According to GGA-PBEsol, Rh5Mg in P-62m, hexagonal (+2% isotropic strain within the (0001) plane) has a density of states N(E) averaged over approximately EF ± 0.2 eV of 1.241 states/eV per atom, a strain energy of 13.08 meV/atom and a mean in-plane stress σ∥ (positive = tensile) of 7.276 GPa.